Simulation summary

Calculations on MoO2Cl2 adsorbed on a full inhibitor layer of (3-aminopropyl)triethoxysilane (bound by APTES + H* → SiC7H18NO2* + C2H6O; 1.4 per nm²) on amorphous SiO2 with 4.1 OH/nm² (1.45 nm² surface unit cell) with transition-state theory on HSE06-D3(BJ)//r2SCAN+rVV10 (remark: not checked against measurements; one patch of a glass that a learned potential made; the slab has a lower form; with estimated vibrations) yield an Arrhenius desorption activation energy of the intact molecule at 400 °C of 1.01 eV, a log10 of the molecular desorption rate constant in s⁻¹ at 250 °C of 8.6, a log10 of the molecular desorption rate constant in s⁻¹ at 400 °C of 10.8 and a log10 of the molecular desorption rate constant in s⁻¹ at 550 °C of 12.2.
Calculations on the gas-phase reaction MoCl4(PMe3)2 → MoCl3(PMe3)2 + Cl with a collision-limit estimate on ωB97M-V//PBE0-D3(BJ) (remark: not checked against measurements) yield a log10 of the upper limit to the high-pressure-limit rate constant (s⁻¹) at 200 °C of -17.0, a log10 of the upper limit to the high-pressure-limit rate constant (s⁻¹) at 300 °C of -11.1 and a log10 of the upper limit to the high-pressure-limit rate constant (s⁻¹) at 400 °C of -7.0.
Calculations on GaN (wurtzite), Zn content 4.17% and Ge content 4.17% of cation sites (zero pressure, one Ga44Zn2Ge2N48 SQS, single-domain state) with r2SCAN+rVV10 (remark: not checked against measurements) yield an elastic constant C11 of 360 GPa, an elastic constant C12 of 136 GPa, an elastic constant C13 of 98 GPa, an elastic constant C33 of 399 GPa and an elastic constant C44 of 95 GPa.
With HSE06, we obtain for a Ge dangling bond (backed by two Si and one Ge) with added F near the interface of SiO2 on relaxed Si0.25Ge0.75(001) (d_int = 0.9 Å (in Si0.25Ge0.75, from interface #1)) (remark: one site in one model; shallow levels aren't counted; a lower structure may be missing) a q (E_VBM ≤ E_F ≤ E_CBM, Si0.25Ge0.75) of 0.00 e.
With r2SCAN+rVV10//rev-vdW-DF2, we obtain for the reaction MoF5* + Si* → MoF4* + SiF* on the Mo(110) surface (remark: this method puts whole depositions too far uphill) a reaction energy relative to isolated adsorbed species, without coadsorbate interactions of -0.77 eV.
With PBEsol on HSE06 geometries, we obtain for In on Si's site in diamond cubic Si [Fd-3m] (charge 0, spin 1/2, about Cs symmetry, nucleus: Si with 4 Si at 2.33 to 2.36 Å, 2.33 Å from the atom with the most spin) (remark: the cell is far too small for this state) an integrated spin magnetization in the atom's Voronoi volume of 0.013 electrons.
Calculations on an O atom (bonded to 3 Ga; 2.98 Å from the defect) at an O vacancy (charge +2; the missing O was bonded to 1 In and 2 Ga; nearest metals Ga at 2.3 Å, Ga at 2.3 Å, Ga at 2.6 Å, Ga at 2.8 Å and In at 3.1 Å) in amorphous In-Ga oxide (In:Ga = 1:1) with r²SCAN (remark: such values missed their lab check; a learned potential made the glass) yield a C_Q(¹⁷O) of 6.25 MHz and a quadrupolar asymmetry parameter η_Q of 0.51.
Calculations on the complexation of aqueous NbO(OH)3(H2O)2 by C4H6O6 to form Nb(C4H4O6)(OH)3(H2O) plus 2 H2O (ligand, in any protonation state: L-tartrate) with ωB97M-V/SMD//B3LYP-D4 with 12 explicit outer waters (remark: not checked against measurements, and ωB97M-V/SMD's mean absolute error on binding constants is 1.8 log units) yield a log K value for the reaction at 25 °C of 6.2 and a standard free energy of reaction (ΔG°_r, 25 °C) of -35.3 kJ/mol.
With r²SCAN, we obtain for an O atom (bonded to 4 In; 3.11 Å from the defect) at an O vacancy holding one H (charge +1; as H on metal; the missing O was bonded to 3 In and 1 Zn; nearest metals Zn at 2.0 Å, In at 2.2 Å, In at 2.5 Å, In at 2.5 Å and In at 3.6 Å) in non-crystalline In–Ga–Zn oxide with [In]:[Ga]:[Zn] = 3:1:2 (remark: such values missed their lab check; a learned potential made the glass) a C_Q(¹⁷O) of 2.21 MHz and a quadrupolar asymmetry parameter η_Q of 0.40.
With r²SCAN, we obtain for P segregated to the coincidence interface between Ru(0001) and Ta-terminated TaN(0001) in the WC structure (1 solute per 1.01 nm², 16:13 surface unit cell match, twist angle 13.9°, TaN strain 2.2% and 2.2%) (remark: this method missed its lab check; an idealized interface, with no sites tried inside the TaN; the host has moments that may be an artifact; the conductor would break within itself first) a Rice-Wang change in work of separation per solute atom, solute on the TaN fracture surface (negative if embrittling) of -1.66 eV and a solute effect on work of separation, ΔW_sep per unit area, solute on the TaN cleavage surface of -0.26 J/m2.
Calculations on a Janus WSSe monolayer (S-W-Se, Se facing up) on a single MoSe2 layer in AbA BcB registry (bottom-up stacking notation, uppercase anions, strained into a commensurate 1×1 cell) with rev-vdW-DF2 (remark: not checked against measurements) yield a calculated bandgap of 1.1 eV.
With rev-vdW-DF2, we obtain for H_Se defect in a free-standing 1T-ZrSe2 monolayer (remark: depends on the cell's size; not checked against measurements) a neutral defect formation energy referenced to H2 gas and solid Se of 1.78 eV.
Calculations on the Li-N pair (LiZn–NO) in monoclinic InGaZnO4 [P2/m, no. 10] (Ga and Zn ordered in rows, charge -1, spin 1/2, on the O site with 2 Ga and 2 Zn at a mean 2.03 Å, about Cs symmetry, nucleus: Ga with 4 O at 1.88 to 2.09 Å and 1 N at 1.90 Å, 1.9 Å from the atom with the most spin, mean of 2 alike) with r2SCAN on HSE06 geometries (remark: the isotropic part lacks core polarization; in a test radical the isotropic part was over 25% off the all-electron value) yield an isotropic hf interaction constant a of ⁶⁹Ga of -136 MHz and an anisotropic part (A∥ − a_iso)/2 of the ⁶⁹Ga hyperfine interaction of 1.64 MHz.
With rev-vdW-DF2, we obtain for tetragonal Ni2B [I4/mcm, no. 140] a d_min(B-B) of 2.127 Å, a nearest B–Ni separation of 2.125 Å and a d_min(Ni-Ni) of 2.373 Å.
With r2SCAN+rVV10, we obtain for a free-standing (101) film of 3 cation layers cut from polar orthorhombic (Pca21) ZrO2 (polar axis c, bare, faces named by its polarization as cut) (remark: not checked against measurements; the film left that phase as it relaxed, and what it became depends on the search) an avg. O bond length (O CN = 2, positive polar face) of 2.00 Å, an average Bader charge on O atoms bonded to 2 cations at the positively polarized surface of -1.24 e, an avg. O bond length (O CN = 3, positive polar face) of 2.15 Å and an average Bader charge on O atoms bonded to 3 cations at the positively polarized surface of -1.33 e.
Calculations on the gas-phase reaction SiCl3CH2CHCH2 → SiCl3CHCHCH2 + H with a collision-limit estimate on CCSD(T)//PBE0-D3(BJ) with Lindemann falloff (remark: not checked against measurements) yield a log₁₀ k_ub (s⁻¹), upper bound at T = 300 °C and p(N2) = 100 Pa of -16.1.